According to r²SCAN + SOC + Boltzmann transport, Au3In (Pmmn) (a < b setting) (remark: the same calculation in r2SCAN missed its lab check) has a phonon-limited resistivity at 295 K (along a) of 11.5 μΩ cm, a phonon-limited resistivity at 295 K (along b) of 15.8 μΩ cm, a phonon-limited resistivity at 295 K (along c) of 15.8 μΩ cm and a phonon-limited resistivity at 295 K (averaged over directions) of 14.1 μΩ cm.